Simulation summary

We ran PBEsol+D3 on AgInSeSO8 (Cm) (remark: doubtful: it includes the strain energy of another functional's geometry) and found that its energy of mixing from AgInSe2O8 and AgInS2O8 in the C2/m structure is 2.751 meV/atom.